We ran OFR2 on orthorhombic magnesium scandium indium silicide (MgScInSi) in No. 47 and found that its N(E) within ~0.2 eV of E_F is 0.470 states/eV per atom and its mean Fermi velocity ⟨v_F⟩ is 5.945 10⁵ m/s.
When MgYScHfO6 in R3 (-3.6% biaxial strain in the (0001) plane) is calculated with DD-r2SCANH, the calculated electronic band gap is 7.51 eV.
We ran vdW-DF-cx on orthorhombic Hf3Au6Zn2Ga intermetallic in No. 71 and found that its calculated electronic band gap is 0.00 eV.
We ran r2SCAN+SOC on tetragonal lanthanum gallium silicide (LaGa6Si) in No. 123 (on the lattice of LaGa6Al) (remark: doubtful) and found that its N(E) within ~0.2 eV of E_F is 0.358 states/eV per atom.
When Cs2AgIrCl6 in Fm-3m is calculated with PBEsol (remark: doubtful: two programs disagree under PBEsol), the direction-averaged hole mass m_h (harmonic mean) is 2.325 m₀.
We ran rVV10 on trigonal Pt4S2Se5Te in No. 156 and found that its formation energy per atom is -0.35 eV atom⁻¹.
When Al3BSbAs3 in Amm2 is calculated with r2SCAN, the direction-averaged hole mass m_h (harmonic mean) is 0.239 m₀, the frequency of the highest optical mode at Γ in the computed cell is 541.6 cm⁻¹ and the enthalpy of mixing ΔH_mix from the Amm2 end members Al3BSb4 and Al3BAs4 is -48.44 meV/atom.
We ran r2SCAN on rhombohedral niobium vanadium carbide (NbV2C2) in No. 166 and found that its N(E) within ~0.2 eV of E_F is 0.497 states/eV per atom.
When triclinic Cd2SnGeBr8 in No. 2 is calculated with vdW-DF2, the formation energy per atom is -1.04 eV atom⁻¹.
We ran HSE12s on tetragonal yttrium silver gallium sulfide (YAg2GaS4) in No. 82 (on the lattice of ScAg2GaS4) and found that its calculated electronic band gap is 2.93 eV.
When BeAuVO4 in I-4 is calculated with PBEsol, the volume per atom is 12.7 Å³ per atom.
We ran SCAN+rVV10 on tetragonal Ni2CuSn intermetallic in No. 139 (+1% biaxial strain in the (001) plane) and found that its N(E) within ~0.2 eV of E_F is 0.545 states/eV per atom, its mean Fermi velocity ⟨v_F⟩ is 5.333 10⁵ m/s, its energy relative to the unstrained structure is 0.914 meV/atom and its mean in-plane stress σ_∥ (positive = tensile) is 0.396 GPa.
When orthorhombic TiPtAu2 intermetallic in No. 63 is calculated with PBEsol, the resistivity ρ at 300 K is 42.4 μΩ-cm.
When Al4SiC4 in P63mc (+1% uniaxial strain along [1-100]) is calculated with r2SCAN, the energy relative to the unstrained structure is 1.173 meV/atom and the applied uniaxial stress (σ > 0 for tension) is 3.342 GPa.
When Mo2IrRh in Cmmm is calculated with PBEsol, the formation energy per atom is -0.26 eV atom⁻¹.
We ran PBEsol on trigonal In6PSb5 in No. 156 and found that its compression modulus is 45 GPa.